Computed values

formula; symmetry; case; functional; lattice thermal conductivity within one 100 nm grain (a) [W/(m K)]; lattice thermal conductivity within one 100 nm grain (b) [W/(m K)]; lattice thermal conductivity within one 100 nm grain (c) [W/(m K)]
Sr3SbBO3; #194; calculated at 300 K; r2SCAN meta-GGA; 2.3; 2.3; 2.1
Ca5As4; #64; calculated at 300 K; r2SCAN+rVV10; 1.4; 1.4; 1.7
magnesium orthogermanate; #74; calculated at 600 K; r2SCAN meta-GGA; 5.6; 7.5; 6.2
Sr2BaNa3Sb3; #38; calculated at 300 K; r2SCAN+rVV10; 1.9; 1.5; 1.5
SnAlO3; #162; calculated at 600 K; r2SCAN meta-GGA; 6.6; 6.6; 3.1
BiYO3; #15; calculated at 600 K; r2SCAN meta-GGA; 1.3; 1.1; 1.2
CuIn3Sb2Te2; P-4m2; at 600 K; r2SCAN+rVV10; 2.0; 2.0; 1.4
Ni2Te3O8; #15; calculated at 300 K; r2SCAN+U; 2.6; 2.3; 2.9